Simulation summary

crystal & symmetry & case & method & result \\
\hline
Cs$_{8}$Cu$_{16}$PdV$_{7}$Se$_{32}$(1$\bar{1}$1) surface & P1 & - & r²SCAN+rVV10 & surface energy σ 0.23 J/m2 \\
Mn3GeC & Pm-3m & - & r2SCAN meta-GGA & maximum local moment m$_{max}$ 3.00 μB; magnetization 0.00 T; unsigned degree of spin polarisation at E$_{F}$ 0.00 %; energy advantage of parallel spin alignment over the best alternative arrangement -57 meV per magnetic atom \\
Ta2Nb2C3 & R-3m & (10-14) surface & r2SCAN meta-GGA & surface energy σ 2.65 J/m2 \\
La$_{2}$Ni$_{3}$Ir & R$\bar{3}$m & - & r2SCAN meta-GGA & theoretical band gap E$_{g}$ 0.00 eV \\
corundum-type Mg$_{4}$Ta$_{2}$O$_{9}$ & - & - & derived from HSE06, and from the study of doping limits (r²SCAN, against HSE06's band edges) & doping-limit window width 3.83 eV \\
β′-Ni$_{2}$TiAl(211) surface & - & NSP calculation & r2SCAN meta-GGA & electron work function 4.01 eV \\
ZrCoP & Pnma & (210) surface, no spin & GGA-PBEsol & electron work function 4.02 eV \\
LuScTa$_{2}$O$_{8}$(11$\bar{1}$) surface & P2 & - & r2SCAN meta-GGA & surface energy σ 1.17 J/m2 \\